First-principles data

* a-Si3N4 with 4.3 NH2/nm² and 4.3 NH/nm², RuO4 adsorbed on a full inhibitor layer of CF3COOH (bound by CF3COOH + NH2* → C2O2F3* + NH3; 3.4 per nm²), surface cell area 1.16 nm²: transition-state theory on optB88-vdW//r2SCAN+rVV10 (remark: not checked against measurements; one patch of a glass that a learned potential made; the slab has a lower form; with estimated vibrations) Arrhenius activation energy for molecular desorption (250 °C) 0.52 eV, log10(k_des/s⁻¹) for molecular desorption at 150 °C 9.2, log10(k_des/s⁻¹) for molecular desorption at 250 °C 10.4, log10(k_des/s⁻¹) for molecular desorption at 350 °C 11.2
* amorphous HfO2 with 6.7 OH/nm², (cyclopentadienyl)tris(dimethylamido)hafnium adsorbed on a full inhibitor layer of benzenethiol (bound by PhSH + OH* → C6H5S* + H2O; 4.2 per nm²), less one molecule per cell,, surface cell area 1.19 nm²: transition-state theory on rev-vdW-DF2//r2SCAN+rVV10 (remark: not checked against measurements; one patch of a glass that a learned potential made; with estimated vibrations) Arrhenius activation energy for molecular desorption (250 °C) 0.65 eV, log10(k_des/s⁻¹) for molecular desorption at 150 °C 11.3, log10(k_des/s⁻¹) for molecular desorption at 250 °C 12.8
* amorphous SiO2 with 4.1 OH/nm², Mo(CO)6 adsorbed on a full inhibitor layer of pivalic acid (bound by tBuCOOH + OH* → C5H9O2* + H2O; 2.8 per nm²), less one molecule per cell,, surface cell area 1.45 nm²: transition-state theory on r2SCAN+rVV10 (remark: not checked against measurements; one patch of a glass that a learned potential made; the slab has a lower form; with estimated vibrations) Arrhenius activation energy for molecular desorption (250 °C) 0.55 eV, log10 of the pre-exponential factor for molecular desorption in s⁻¹ at 250 °C 16.4, log10(k_des/s⁻¹) for molecular desorption at 150 °C 9.8, log10(k_des/s⁻¹) for molecular desorption at 250 °C 11.1, log10(k_des/s⁻¹) for molecular desorption at 350 °C 11.9
* bare (100) face of TiN, acetic acid adsorbed, surface cell area 1.16 nm²: transition-state theory on rev-vdW-DF2//r2SCAN+rVV10 (remark: not checked against measurements; its electronic state is in doubt) Arrhenius activation energy for molecular desorption (250 °C) 1.00 eV, log10(k_des/s⁻¹) for molecular desorption at 150 °C 5.2, log10(k_des/s⁻¹) for molecular desorption at 250 °C 7.5, log10(k_des/s⁻¹) for molecular desorption at 350 °C 9.1, log10(k_des/s⁻¹) for molecular desorption at 450 °C 10.1
* amorphous Al2O3 with 7.2 OH/nm², tricarbonyl(trimethylenemethane)ruthenium adsorbed on a full inhibitor layer of bis(dimethylamino)dimethylsilane (bound by SiMe2(NMe2)2 + H* → SiC4H12N* + C2H7N; 1.8 per nm²), less one molecule per cell,, surface cell area 1.11 nm²: transition-state theory on rev-vdW-DF2//r2SCAN+rVV10 (remark: not checked against measurements; one patch of a glass that a learned potential made; the slab has a lower form; with estimated vibrations) Arrhenius activation energy for molecular desorption (250 °C) 0.57 eV, log10(k_des/s⁻¹) for molecular desorption at 150 °C 10.8, log10(k_des/s⁻¹) for molecular desorption at 250 °C 12.1, log10(k_des/s⁻¹) for molecular desorption at 350 °C 13.0
* bare (110) face of molybdenum, MoO2Cl2 adsorbed on a full inhibitor layer of phenol (bound by phenol → C6H5O* + ½ H2; 2.6 per nm²), less one molecule per cell,, surface cell area 1.54 nm²: transition-state theory on rev-vdW-DF2//r2SCAN+rVV10 (remark: not checked against measurements; with estimated vibrations) Arrhenius activation energy for molecular desorption (400 °C) 4.54 eV, log10(k_des/s⁻¹) for molecular desorption at 250 °C -25.6, log10(k_des/s⁻¹) for molecular desorption at 400 °C -15.8, log10(k_des/s⁻¹) for molecular desorption at 550 °C -9.7
* bare (111) face of platinum, MoOCl4 adsorbed, surface cell area 1.07 nm²: transition-state theory on optB88-vdW//r2SCAN+rVV10 (remark: not checked against measurements; its electronic state is in doubt) Arrhenius activation energy for molecular desorption (250 °C) 1.71 eV, log10(k_des/s⁻¹) for molecular desorption at 150 °C -3.2, log10(k_des/s⁻¹) for molecular desorption at 250 °C 0.7, log10(k_des/s⁻¹) for molecular desorption at 350 °C 3.3, log10(k_des/s⁻¹) for molecular desorption at 450 °C 5.2
* amorphous TiO2 with 4.1 OH/nm², butanal adsorbed, surface cell area 1.46 nm²: transition-state theory on r2SCAN+rVV10 (remark: not checked against measurements; one patch of a glass that a learned potential made) Arrhenius activation energy for molecular desorption (250 °C) 1.10 eV, log10 of the pre-exponential factor for molecular desorption in s⁻¹ at 250 °C 17.7, log10(k_des/s⁻¹) for molecular desorption at 150 °C 4.6, log10(k_des/s⁻¹) for molecular desorption at 250 °C 7.1, log10(k_des/s⁻¹) for molecular desorption at 350 °C 8.8, log10(k_des/s⁻¹) for molecular desorption at 450 °C 10.0